DFT results

cubic SnZr₃ in Pm3̄m, cubic was studied in HSE06 (remark: doubtful: it includes the strain energy of another functional's geometry), where its formation energy equals -0.39 eV per atom.

The (101) surface of tetragonal Sc₂MgGe₂ in P4/mbm, tetragonal (12.0 Å film) was studied in HSE06 (remark: doubtful: it includes the strain energy of another functional's geometry), where its surface energy equals 1.59 J/m².

Be on the Si site (Be_Si) in chalcopyrite zinc silicon arsenide (1 in 8) was studied in r²SCAN, where its lattice constant a equals 5.558 Å, its lattice constant c equals 10.98 Å, its mean distance from the doped site to its 4 nearest neighbours equals 2.264 Å and its change in volume per atom equals -1.179 %.

Within PET-OMAD-S (machine-learned potential), monoclinic PbSnGa₂Pt₂Ba₂Ge₂ in C2, monoclinic is found to have a volume of 23.3 Å³ per atom.

Within OFR2, Ta substituting for Ca in Ba4SrCa2 in R-3m (25% Ta) is found to have a density of states within about 0.4 eV of the Fermi level of 1.621 states/eV per atom.

The (100) surface of monoclinic Pt₂MgSi₂ in C2/m, monoclinic (9.9 Å film) was studied in r²SCAN-L, where its density of states within about 0.2 eV of the Fermi level equals 0.262 states/eV per atom.

Within LDA, neutral Ga on the In site (Ga_In) in tetragonal ordered In₀.₅Ga₀.₅As₀.₅Sb₀.₅ in P4̄m2, tetragonal (32-atom cell, from the pure elements) (remark: doubtful: it includes the strain energy of another functional's geometry) is found to have a formation energy of 0.00 eV.

Within r²SCAN, the (100) surface of orthorhombic Nb₂MgS₄ in Pnnm, orthorhombic (8.6 Å film) is found to have a mean distance to the nearest neighbour of 2.454 Å, a distance between the film's outermost nuclei of 7.706 Å and a shortest distance between two atoms of 2.410 Å.